We ran r²SCAN on In4LaBa3 (P4/mmm, No. 123) and found that its E_f is -0.5 eV/atom.

We ran r²SCAN on Pt3TaY2Si4 (P-4m2, No. 115) and found that its E_f is -1.0 eV/atom.

We ran r²SCAN on CsEuN3H6 (C2/c, No. 15) and found that its E_f is -0.6 eV/atom.

We ran r²SCAN on Sc8Ge3Te4S (R-3m, No. 166) and found that its E_f is -1.3 eV/atom.

When WTa (P4/nmm, No. 129) is calculated with r²SCAN, the E_f is -0.1 eV/atom.

When FePt2Zn (Pmmm) is calculated with r²SCAN, the E_f is -0.5 eV/atom.

We ran r²SCAN on Au3BaSi2 (C2/m, No. 12) and found that its E_f is -0.5 eV/atom.

We ran r²SCAN on IrRu3V (P21/m, No. 11) and found that its E_f is -0.2 eV/atom.